formula, case, theory, remark, "d(Ru_ads–N_surf), shortest [Å]", "d(H_ads–Ti_surf), shortest [Å]", "d(C_ads–Ti_surf), shortest [Å]", percentage elongation of the most stretched Ru-C bond of the adsorbate [%], Bader charge of the adsorbate [e]
bare TiN(100), "(1,3-cyclohexadiene)(p-cymene)ruthenium adsorbed, 1.16 nm² cell", r2SCAN+rVV10, crowded by its periodic images; the adsorbed molecule has a nearly broken bond, 2.08, 1.96, 2.55, 77, -0.70